Q: What does PBEsol give for ScAlO₃ (scandium aluminate) (R3, no. 146) (-1.5% (0001) biaxial strain, out-of-plane dimension fixed) (remark: doubtful)?
A: The hole mass (harmonic mean over directions) is 3.361 m_e.